optB88-vdW//rev-vdW-DF2 run on H-precovered Ir(211) (9.1 H per nm²) with adsorbed H2, lateral cell area: 1.09 nm² (remark: the same calculation in rev-vdW-DF2 missed its lab check on clean surfaces; an adsorbed state may be short-lived; it may split as it lands) finished: change in adsorbate binding energy from the clean surface (positive = weakened, negative = strengthened) = -0.01 eV
DFT-r2SCAN run on amorphous ternary oxide containing indium and gallium in a mole ratio of 1 to 2, In atom (bonded to 6 O; to 5 O without the defect; 3.96 Å from the defect) at interstitial H (charge -1; as H on metal; nearest metals Ga at 1.6 Å, Ga at 2.2 Å, Ga at 2.6 Å, In at 2.8 Å and Ga at 3.1 Å) (remark: not checked against measurements; a learned potential made the glass; usually not the lowest form at this charge; without the cell's charged background, about 0.2 eV higher per unit of positive charge; with the core hole its sign may differ) finished: initial-state chemical shift of the In 1s binding energy from its mean in the defect-free film = -0.08 eV, In 1s binding energy shift in the initial-state approximation, relative to the same atom without the defect = -0.03 eV
HSE06 ΔSCF run on nitrided SiO2 layer on (11-20)-oriented 4H-SiC, Si atom (bonded to 3 O at 1.60 to 1.66 Å and 1 C at 1.91 Å; 4.6 Å from the defect's centre; 0.8 Å into the amorphous SiO2 from the interface) at interstitial H (charge +1; at the interface) in a stack (remark: atoms' shifts narrowly missed their lab check; one small model of the interface; the frozen core made Si's shifts 12% too large in test molecules; includes this model's interface dipole) finished: Si 2p binding energy minus its average over interior sites of the 4H-SiC without the defect = 2.42 eV
r²SCAN+rVV10 run on bare Mo(110), band of the up-and-down vibration of H bonded to three Mo (mixed with the in-plane vibration of H bonded to three Mo; one mode per cell) at the reacting site before the step NMe2* + H* → HNMe2 (earlier: HNMe2 dissociates at a bond to H), 1.1 nm² cell finished: contribution of the assigned motion to the band = 64 %
DD-RSH-CAM run on ordered Hf0.5Zr0.5O2 (space group P-1, #2), Pd_{i}, ordered alloy (remark: a lower state may be missing; a charge may not be stable; the carriers may be the host's own; a further charge may be stable; this method missed its lab check) finished: q_min (lowest stable charge state) = -3 e
TASK on r²SCAN geometries run on InSb (space group F-43m) doped with 9.0×10²⁰ cm⁻³ Zn occupying 6.25% of the In sublattice, without spin-orbit coupling, r2SCAN+rVV10 cell size and shape kept as before doping, periodically spaced neutral dopants (remark: not checked against measurements) finished: Fermi level depth below the valence band maximum (undoped host, rigid-band approximation, same hole concentration) = 0.324 eV, rigid-band DOS at EF of the host at the same p-type carrier concentration = 4.6e+21 per eV per cm³
binary-encounter-Bethe (BEB) theory on G0W0 levels//ωB97X-D3(BJ) run on gaseous LuH, name: lutetium monohydride (remark: not checked against measurements) finished: total electron impact ionisation cross-section at 50 eV = 6.43 Å², total electron impact ionisation cross-section at 70 eV = 6.37 Å², total electron impact ionisation cross-section at 100 eV = 6.01 Å², total electron impact ionisation cross-section at 200 eV = 4.84 Å², total electron impact ionisation cross-section at 500 eV = 3.21 Å², total electron impact ionisation cross-section at 1000 eV = 2.20 Å²
PBEsol ΔSCF on r²SCAN+rVV10 geometries run on Ru(0001) fully covered with fcc-site H, surface Ru atom (bonded to 3 H and 9 Ru, and to Al of the adsorbate; 0.1 Å above the adsorbate-free surface's top heavy atom) beside intact adsorbed Al(NMe2)3, at a coverage of 0.99/nm² (remark: its lab check passed, but had no case like this; a bond of the surface opens) finished: Ru 3d5/2 BE (vs. EF, one-point calibration to experiment) = 279.81 eV, Ru 3d5/2 binding energy shift relative to the substrate peak = -0.18 eV
r²SCAN+rVV10//rev-vdW-DF2 run on the reaction Si2H6* → SiH3SiH2* + H* on Ru/Si-terminated CsCl-type RuSi(110) precovered with 13.4 O per nm², 0.97 nm² cell (remark: the same calculation in rev-vdW-DF2 missed its lab check on clean surfaces' barriers; the surface itself rearranges; it may split as it lands; the layer has a lower arrangement that the search missed; the saddle has no imaginary mode on a rigid slab; may include a further rebuilding of the surface; DFT didn't follow the whole path) finished: activation energy from the adsorbed reactant = 0.09 eV
PBEsol on HSE06 geometries run on α-quartz SiO2 (space group P3221), P on Si's site next to Zr on Si's site, charge 0, spin 1/2, about C1 symmetry, nucleus: P with 4 O at 1.58 to 1.73 Å, part of the defect and with the most spin (remark: this charge is never the stable one; the isotropic part lacks core polarization; in a test radical the isotropic part was over 25% off the all-electron value) finished: isotropic component of the phosphorus-31 hyperfine tensor = 3179 MHz, ³¹P anisotropic hyperfine coupling constant b (A∥ = a + 2b) = 133 MHz
DFT-r2SCAN run on HfN (space group Fm-3m), C trapped at a vacancy of Hf, C next to 1 N, host N displaced off the lattice sites (remark: rough, from a coarse k-mesh) finished: relaxation volume = 3.3 Å³
DFT-r2SCAN run on Nb-doped rutile GeO2 (P42/mnm) with 2.08% of the Ge sites substituted (7.5×10²⁰ cm⁻³), periodically repeated neutral dopants, lattice constants fixed at the undoped r2SCAN values, no SOC (remark: not checked against measurements) finished: second-lowest majority-spin Nb d conduction-band level, mean energy above the VBM = 4.22 eV, bottom of the second-lowest majority-spin Nb d level in the conduction band above the valence band edge = 4.19 eV, upper band edge of the 2nd-lowest Nb d level (majority spin) in the CB above the VB edge = 4.23 eV, occupancy of the second-lowest spin-majority Nb d band inside the conduction band = 0.0 %, Nb character of the second-lowest majority-spin Nb d resonance in the conduction band = 76 %
DFT-r2SCAN run on amorphous ternary oxide containing indium and zinc in a mole ratio of 5 to 1, O atom (bonded to 3 In; 3.72 Å from the defect) at an O vacancy (charge 0; the missing O was bonded to 3 In; nearest metals In at 1.8 Å, In at 1.9 Å, In at 2.4 Å, Zn at 3.0 Å and In at 3.8 Å) (remark: such values missed their lab check; a learned potential made the glass) finished: ¹⁷O QCC (C_Q) = 4.84 MHz, asymmetry parameter η of the electric field gradient tensor = 0.52
DFT-HSE06 run on 3C-SiC, Ag_{Si}, net magnetization 3 μB (q = 0), 2 μB (q = -1) (remark: the spin is unsure; such values missed their lab check) finished: emission FWHM at 0 K for hole capture in charge state -1 = 0.32 eV
r²SCAN+rVV10 run on (110) surface of MgF2, reaction Mg* + 2 F* + 2 PEt3(g) → Mg vacancy + MgF2(PEt3)2(g) at a top Mg atom (originally bonded to 5 F), A = 1.58 nm² per surface cell (remark: not checked against measurements) finished: overall reaction energy per removed atom = 4.01 eV
rev-vdW-DF2 run on saddle-point configuration for an inward O hop at the (Si,Ti)-terminated TiSi(210) surface, axes b < c < a, the most weakly bound atom of an adsorbed layer of 5.1 O atoms/nm² (5 per cell), with the others left on the surface, between its most stable site up to 2.15 Å deep and that 2.15 to 4.3 Å deep finished: lower of the two O vibrational frequencies perpendicular to the path (host atoms fixed) = 523 1/cm, higher frequency of the two O modes orthogonal to the reaction coordinate in a rigid host = 696 1/cm
transition-state theory on HSE06-D3(BJ)//r²SCAN+rVV10 run on β-Si3N4(0001) with 6.0 NH2 and 6.0 NH per nm², etch step (*N)2(*NH)Si(CH3) + HF(g) + H2O(g) → (*N)2SiF(CH3)···*NH2 + H2O(g) (HF adding across the Si-N back bond (to *NH), with H2O as the proton's relay), 1.50 nm² cell (remark: r2SCAN+rVV10 missed its lab check on barriers; a proton is already shared or passed in the adsorbed state; the products lie above the transition state) finished: log base 10 of the per-second reaction rate constant of the adsorbed species at 25 °C = -12.6, log base 10 of the per-second reaction rate constant of the adsorbed species at 250 °C = -2.2, log base 10 of the per-second reaction rate constant of the adsorbed species at 600 °C = 3.3
RPBE on r²SCAN geometries run on Ga_W in a-WSi2, site average (remark: not checked against measurements; a learned potential made the glass) finished: substitution energy relative to bulk Ga and bulk W = 1.45 eV
r²SCAN with a full core hole run on amorphous phase of In-Ga-Zn-O with 5:1:6 cation stoichiometry, O atom (of a hydroxyl; neighbours Zn at 1.96 Å (which has 4 O), Zn at 1.99 Å (4 O), In at 2.18 Å (4 O); H at 1.008 Å; 1.01 Å from the defect) at interstitial H (charge +1; as a hydroxyl; nearest metals Zn at 2.4 Å, Zn at 2.4 Å, In at 2.6 Å, Ga at 2.7 Å and In at 2.9 Å) (remark: such values missed their lab check; a learned potential made the glass) finished: O K-edge absorption onset shift relative to the same atom without the defect = 2.16 eV, O K-edge absorption centroid shift relative to the same atom without the defect = 1.03 eV
r²SCAN+rVV10 run on RP-structured Ba3Zr2O7, fully relaxed, space group I4/mmm, axes of the ideal Ruddlesden-Popper cell with a ≤ b (remark: this method missed its lab check; functionals give different space groups) finished: proportion of the ionic dielectric response along a arising from the soft phonon = 0.60, relative contribution of the soft mode to the lattice dielectric constant along b = 0.60
r²SCAN+rVV10 run on GaN(10-10), with one F on each top Ga and one H on each top N, C atom (in C8H25HfN4; bonded to 3 H and N; one of 8 alike) of reacted Hf(NMe2)4 (turned into C8H25HfN4 (with H from the slab, on F)), coverage 1.01 per nm² (remark: other products may be lower) finished: smallest bonded C–H distance = 1.09 angstrom, largest bond length d(C–H) = 1.10 angstrom, interatomic distance between bonded C and N atoms = 1.45 angstrom, z − z(top heavy atom of the adsorbate-free surface) = 2.9 angstrom
r²SCAN+rVV10 on rev-vdW-DF2 geometries run on clean gold (111) surface, ordered monolayer of the carboxylic acid C7H5F9O2 (R-COOH → RCOO* + ½ H2, R = 1H,1H,2H,2H-perfluorohexyl) (remark: not checked against measurements; without the herringbone reconstruction; a small difference, which magnifies errors) finished: differential reaction energy per molecule from 2.29 to 2.75 molecules/nm² (negative = favorable) = -0.2 eV, differential reaction energy per molecule from 2.75 to 3.43 molecules/nm² (negative = favorable) = -0.4 eV
r²SCAN+rVV10 run on 3-layer stack of α-In2Se3-type Ga2Se3 (fourfold side down) in AbBcA BaAcB AbBcA stacking, stacking notation starts at the bottom, capitals mark anions (remark: not checked against measurements; rough, as the gap is nearly or fully closed) finished: layer-projected weight of the conduction band minimum (CBM) on layer 2 from the bottom = 5 %, layer-projected weight of the conduction band minimum (CBM) on layer 3 from the bottom = 0.00 %
DFT-r2SCAN run on tetragonal SrTiO3 (space group I4/mcm, #140), Al_{Ti}-Nb_{Ti}, in the q = 0 charge state (remark: such values missed their lab check, which had only other elements) finished: Sr 3d binding-energy shift from the defect-free crystal in the initial-state approximation (average of 3 atoms 4.7 Å from the defect center) = -0.01 eV